Calculated properties

We ran r²SCAN on HSE06 geometries on Pd on In's site in bixbyite In2O3 (Ia-3) (charge 0, spin 1/2, on the In site with 6 O at a mean 2.18 Å, about Ci symmetry) and found that its net unpaired spin on all indium atoms combined is 0.01 electrons, its net unpaired spin on all oxygen atoms combined is 0.36 electrons and its net unpaired spin on all palladium atoms combined is 0.63 electrons.
When V-doped SiGe (F-43m, 6.25% of Ge sites substituted, 1.5×10²¹ cm⁻³) (ordered alloy, periodic array of neutral dopants, at the undoped r2SCAN lattice, no spin-orbit coupling) is calculated with LAK on r²SCAN geometries (remark: not checked against measurements), the band centre of the minority-spin V d states in the conduction band above the VBM is 2.35 eV, the bottom of the minority-spin V d level in the conduction band above the valence band edge is 1.19 eV, the minority-spin V d CB-resonance top, E − E_VBM is 3.88 eV, the fractional occupation of the conduction-band V d level in the minority spin channel is 0.0 % and the on-site V contribution to the minority-channel V d state in the conduction band is 43 %.
We ran r²SCAN on r²SCAN+rVV10 geometries on intact adsorbed MoF6 on bare wurtzite ZnO(10-10) surface (coverage 0.75 per nm²) (remark: at best metastable, as a reacted form is lower; a bond of the surface opens) and found that its change in the vacuum energy level from the adsorbate-free to the adsorbate-covered surface is 0.67 eV.
We ran RPBE on rescaled r²SCAN geometries on the V_Al–C complex in Ru2Al3 (I4/mmm) (the lowest of the inequivalent Al sites) (remark: not checked against measurements) and found that its log₁₀(N_vac/N_host) for a trapped C fraction of 0.5 at T = 100 °C is -28.7, its log₁₀(N_vac/N_host) for a trapped C fraction of 0.5 at T = 400 °C is -16.2 and its log₁₀(N_vac/N_host) for a trapped C fraction of 0.5 at T = 800 °C is -10.3.
We ran DFT-HSE06 on substitutional vanadium in cubic diamond (C) (charge -1, spin 1, about Td symmetry, nucleus: V with 12 C at 1.82 to 2.57 Å, part of the defect and with the most spin) (remark: not checked against measurements) and found that its quadrupole coupling constant e²qQ/h for ⁵¹V is 0.00 MHz.
When Ca on Y's site next to Ge on Y's site in cubic Y2O3 (Ia-3) (in its lowest form at each charge) is calculated with DFT-HSE06 (remark: the supercell may bias an open shell's anisotropy; its two charges lie on unlike sites or axes; not checked against measurements), the CTL (+1/0) referenced to the valence band edge, cell volume changed hydrostatically by -1.5% is 0.936 eV, the CTL (+1/0) referenced to the valence band edge, cell volume changed hydrostatically by +1.5% is 0.982 eV, the (+1/0) transition level above the valence band maximum under -2% biaxial (001) in-plane strain, for the lowest-energy orientation is 0.913 eV, the (+1/0) transition level above the valence band maximum under +2% biaxial (001) in-plane strain, for the lowest-energy orientation is 0.909 eV, the ε(+1/0) − E_VBM for the lowest-energy orientation under [110] uniaxial stress at -1% strain is 0.957 eV and the ε(+1/0) − E_VBM for the lowest-energy orientation under [110] uniaxial stress at +1% strain is 0.946 eV.
We ran PBEsol + harmonic transition-state theory on rescaled r²SCAN geometries and vibrations on O migration by the interstitial mechanism in Ta2C (P-3m1) (in the fastest direction, within the (001) plane, under 1 bar of O2, as if the solution stayed dilute and no compound formed) (remark: not checked against measurements; one saddle of the network is mostly a move of host atoms, with an assumed prefactor; beyond the dilute limit, so only a formal value) and found that its log10 permeability in atoms/(m·s) at 100 °C is 26.5, its log10 permeability in atoms/(m·s) at 400 °C is 22.5 and its log10 permeability in atoms/(m·s) at 800 °C is 20.7.
We ran DFT-r2SCAN on an O atom (bonded to 3 Ga; 3.94 Å from the defect) at interstitial H (charge +1; as a hydroxyl; nearest metals Zn at 2.4 Å, Ga at 2.6 Å, In at 2.7 Å, Ga at 2.9 Å and Ga at 3.3 Å) in a-In–Ga–Zn–O with cation ratio In:Ga:Zn = 1:4:1 (remark: not checked against measurements; a learned potential made the glass; without the cell's charged background, about 0.2 eV higher per unit of positive charge; with the core hole its sign may differ) and found that its O 1s XPS binding energy shift (initial-state approximation) referenced to the mean of all O sites in the defect-free film is 0.40 eV and its initial-state O 1s core-level shift (CLS) from the same atom's binding energy in the pristine structure is 0.02 eV.
We ran RPBE//rev-vdW-DF2 on CH3N(CH3)CH2CH2NCH* → CH3N(CH3)CH2CH2N* + CH* on Al-terminated Ni2Al3(10-11) (remark: not checked against measurements) and found that its surface reaction energy ΔE, each adsorbate in its own cell is -1.44 eV.
We ran ωB97X-D3(BJ) on the bimolecular gas-phase abstraction step CF3 + SiCl(CH3)3 → CHF3 + SiCl(CH2)(CH3)2 and found that its C-H distance (new bond, second product) is 1.10 angstrom, its Mayer bond order between the newly bonded C and H atoms in the second product is 0.99 and its partial atomic charge of carbon in the second product (Hirshfeld method) is 0.21 e.
When an O atom (bonded to 3 In; to 3 In and 1 Ga without the defect; 2.88 Å from the defect) at an O vacancy holding two H (charge +2; as one H on metal and a hydroxyl; the missing O was bonded to 4 In; nearest metals In at 2.1 Å, In at 2.5 Å, In at 2.6 Å, In at 3.1 Å and In at 3.7 Å) in amorphous In-Ga-Zn oxide (In:Ga:Zn = 3:1:1) is calculated with HSE06 on r²SCAN geometries (remark: such values missed their lab check; a learned potential made the glass), the C_Q (e²qQ/h) of ¹⁷O is 5.18 MHz.
We ran rev-vdW-DF2 on an ordered monolayer of the sulfonic acid C4H10O3S (R-SO3H → RSO3* + H*, R = butyl, H* on a surface anion) on bare α-Al2O3(1-102) (2.74 molecules per nm², 2 per cell) (remark: not checked against measurements) and found that its per-molecule reaction energy ΔEr (from the uncoated surface and gaseous reactant, ΔEr < 0 favorable) is -3.61 eV and its monolayer formation energy per unit area from the uncoated surface and the gas (negative if favourable) is -9.9 eV/nm².